DFT results

At the r²SCAN level, tetragonal LaPdGa6 in P4/mmm shows a ρ (I ∥ a) at room temperature of 20 micro-ohm cm and a resistivity ρ_c at room temperature of 45 micro-ohm cm.

At the r²SCAN level, BeBr2 in Ibam shows a temperature coefficient of the conduction band edge at room temperature (fixed lattice) of -0.12 meV/K, a zero-point renormalization of the conduction band minimum at fixed lattice parameters of -98 meV and a phonon-induced CBM shift at room temperature in a fixed cell of -108 meV.